HSE06 on r2SCAN geometries gives an O atom (bonded to 3 Ga at 1.87 to 1.99 Å) in amorphous phase of In-Ga-Zn-O with 1:4:1 cation stoichiometry (quenched, defect-free, sample ID 3) (remark: such values missed their lab check; a learned potential made the glass) a nuclear quadrupole coupling constant C_Q of ¹⁷O of 6.32 MHz.